First-principles data

Pca2_1 HfO2 (111) slab in vacuum (5 cation layers), polar along c, each face carrying 3 HCl per 45 Å² surface cell
functional: LDA on r2SCAN+rVV10 geometries
remark: not checked against measurements
energy of the crystal that it was cut from relative to the bulk monoclinic (P21/c) phase: 48.6 meV per cation

unsupported (001) nanosheet comprising 4 cationic layers of orthorhombic Pbcn-ZrO2, indexed with a = 5.0 Å, b = 5.6 Å, c = 5.2 Å, no adsorbates
functional: HSE06 on r2SCAN+rVV10 geometries
remark: not checked against measurements
energy of the crystal that it was cut from relative to the bulk monoclinic (P21/c) phase: 112.1 meV per cation

free-standing (110) slab of tetragonal (P42/nmc) Hf0.5Zr0.5O2 with 5 cation layers, indices in the a, b, c = 3.6, 3.6, 5.2 Å setting, Hf/Zr alternating plane by plane, adsorbate-free
functional: HSE06 on r2SCAN+rVV10 geometries
remark: not checked against measurements
energy of the crystal that it was cut from relative to the bulk monoclinic (P21/c) phase: 124.8 meV per cation